First-principles data

PBEsol run on W2Mo3S9Se, neutral Se-on-S antisite (Se_S) (site 1 of 9) in a sheet, 30-atom cell, chemical potentials of the pure elements finished: formation enthalpy = 0.4 eV